DFT results

ordered Na0.5Li0.5SnN [Pmc21, #26] by r²SCAN+rVV10 → ρ_calc 5.00 g/cm3, E_hull (compound itself excluded from the hull) 35 meV atom⁻¹, cohesive energy (E_coh) 3.47 eV/atom
ordered Hf0.5Ti0.5Au [P4mm, #99] by DFT (r2SCAN) → ρ_calc 14.23 g/cm3, E_hull (compound itself excluded from the hull) 14 meV atom⁻¹, cohesive energy (E_coh) 4.99 eV/atom, electronic DOS g(E_F) 0.51 per eV per atom
Cr2VBO6(100) [P-1, #2] by DFT (r2SCAN) → valence band maximum below the vacuum level 4.58 eV
Fe6RuPd [P4mm, #99] by DFT (r2SCAN) → ρ_calc 9.04 g/cm3, E_hull (compound itself excluded from the hull) 62 meV atom⁻¹, cohesive energy (E_coh) 4.77 eV/atom, electronic DOS g(E_F) 0.77 per eV per atom